crystal & case & theory & remark & shortest distance from the molecule's Al to the surface's N [Å] & net Bader charge of the adsorbed molecule [e] \\
\hline
amorphous Si3N4 with 4.3 NH2 and 4.3 NH per nm² & trimethylaluminium adsorbed, 1.16 nm² cell & r2SCAN+rVV10 & one patch of a glass that a learned potential made; the slab has a lower form & 2.04 & 0.01 \\